compound  symmetry  system  theory  principal ¹⁷O hyperfine value (smallest in size) [MHz]  principal ¹⁷O hyperfine value (middle in size) [MHz]  principal ¹⁷O hyperfine value (largest in size) [MHz]  core-polarization part of the isotropic ¹⁷O hyperfine coupling [MHz]
monoclinic hafnium oxide  P2_1/c  La_Hf, charge 0, spin 1/2, about C1 symmetry, nucleus: O with 1 O at 2.10 Å and 4 Hf at 2.19 to 2.46 Å, 2.1 Å from the atom with the most spin  HSE06  -1.17  -2.19  -222  63.0
low quartz (silica)  -  (C_O + C_O) complex, charge -1, spin 1/2, about C1 symmetry, nucleus: O with 2 Si at 1.59 to 1.63 Å, 3.66 Å from the atom with the most spin  HSE06  -21.8  -22.0  -26.9  0.74